DFT results

r2SCAN+rVV10 gives NaBaCu2Sb2 in P-3m1 a magnetic moment of 0.00 μB/atom.
DFT-r2SCAN gives Ni2GaGe in Fm-3m a magnetic moment of 0.00 μB/atom.
r2SCAN+U gives W5MoO12 in P212121 a magnetic moment of 0.00 μB/atom.
DFT-r2SCAN gives Sc3Os3Ge2B in P-6 a magnetic moment of 0.00 μB/atom.
DFT-r2SCAN predicts that Fe2CoAl in Immm has a magnetic moment of 1.61 μB/atom.
DFT-r2SCAN predicts that CdSiP2 chalcopyrite has a magnetic moment of 0.00 μB/atom.
DFT-HSE06 predicts that KCu2VO4 in Pmn21 has a magnetic moment of 0.00 μB/atom.
DFT-r2SCAN predicts that LaSbO in P21/m has a magnetic moment of 0.00 μB/atom.